L12 CrPt₃ (No. 221), +2.25% biaxial strain in the (110) plane by GGA-PBEsol -> lowest optical-branch frequency at the BZ center (negative for an imaginary mode) 110.7 cm⁻¹
Ag₂Cu₃Ni (No. 164) by HSE06 hybrid DFT -> computed E_gap 0.00 eV
O₁₂Sc₅WY (No. 1) by GGA-PBEsol -> ε(0) 28.5
CsLiO (No. 129) by AK13 (remark: doubtful) -> electron effective mass m* 0.63 m0
BLaRh₂Ru (No. 123) by GGA-PBEsol -> lowest optical-branch frequency at the BZ center (negative for an imaginary mode) 91.75 cm⁻¹, basal-plane ρ_e-ph at 300 K 20.43 μΩ cm, phonon-limited electrical resistivity ρ_c at 300 K 16.55 μΩ cm, electron-phonon mass enhancement parameter λ 0.380, mean free path of electrons at 300 K 8.640 nm
Ge₂Sn₃ (No. 160) by DFT-LDA -> E_f 0.05 eV/atom
Au3Ag3Al2 (P-62m) by GGA-PBEsol -> E_f -0.24 eV/atom
Ba2SSe (P4/mmm) by WC -> computed lowest direct band-gap energy E_dir 1.989 eV
AlCd₂NaS₄ (No. 121) by PET-OMat-S+D3(BJ) (machine-learned potential) -> lowest optical-branch frequency at the BZ center (negative for an imaginary mode) 57.73 cm⁻¹
MgPb₃S₂Se₂ (No. 160) by MACE-MPA-0 (machine-learned potential) -> elastic stiffness coefficient c44 33.86 GPa, ν_VRH 0.301, polycrystalline longitudinal sound velocity 3.429 km s⁻¹, v_t (polycrystal) 1.829 km s⁻¹, Θ_D (elastic) 204.6 K
Mg3Ir2RuIn3 (P-62m) by PBEsol+DMFT -> largest lasting magnetic moment of any d shell in the paramagnetic regime 0.230 Bohr magnetons, maximum equal-time d-shell moment 1.323 Bohr magnetons, ratio of the quasiparticle effective mass to the band mass 1.104
TaW (No. 227) by PET-OMAD-S (machine-learned potential) -> volume 16.5 Å³/atom
Ni₂RuY₃ (No. 123) by optB88-vdW (remark: doubtful: it includes the strain energy of another functional's geometry) -> E_f -0.47 eV/atom
HfNTa₂ (No. 129) by r2SCAN meta-GGA -> volume 15.1 Å³/atom
Ge₃N₈Si₂Sn (No. 166) by r2SCAN meta-GGA (remark: without LO-TO splitting) -> maximum zone-center phonon frequency (no LO-TO splitting) 864 cm⁻¹
Al2Sn2Se3S (Fmm2), -4.5% uniaxial strain along [010] by DFT-LDA -> lowest optical-branch frequency at the BZ center (negative for an imaginary mode) 55.17 cm⁻¹